Compound, Symmetry, System, Theory, Computed widest gap near the Fermi level [eV], Computed gap between filled and empty levels [eV]
Cd3Zn3S5Se, P1, "neutral Zn-on-Cd antisite (next to 4 S), 24-atom cell", PBE0, 2.843, 2.843